First-principles data

Li2ZnSiS2Te2 (C2)
functional: LDA
hole mass (harmonic mean over directions): 1.095 m_e

Ga2TeS (P-3m1), two-dimensional crystal, layer count 1
functional: TM
hole mass (harmonic mean over directions): 0.188 m_e

In2GaAlS6 (C2/c)
functional: r2SCAN+rVV10
hole mass (harmonic mean over directions): 1.992 m_e

YScTaNbO8 (P2)
functional: PBEsol
hole mass (harmonic mean over directions): 1.927 m_e
highest zone-centre vibration of the computed cell: 806.6 cm⁻¹
energy of mixing from Sc2TaNbO8 and Y2TaNbO8 in the P2 structure: 22.61 meV/atom

Na2LiCa6N3Se3 (C2/m)
functional: r2SCAN
hole mass (harmonic mean over directions): 0.492 m_e
energy of mixing from LiCa2NSe and NaCa2NSe in the P4/mmm structure: -2.149 meV/atom

Cs2KRhCl6 (Fm-3m)
functional: r2SCAN
hole mass (harmonic mean over directions): 3.990 m_e

ZnRe2O8 (P-3m1)
functional: TASK
remark: doubtful
hole mass (harmonic mean over directions): 2.524 m_e

LaAgOSe (P4/nmm)
functional: PBEsol
hole mass (harmonic mean over directions): 0.429 m_e
shear modulus (Hill average): 38.39 GPa
Young's modulus (Hill average): 98.87 GPa
elastic constant C11: 152.7 GPa
elastic constant C12: 57.47 GPa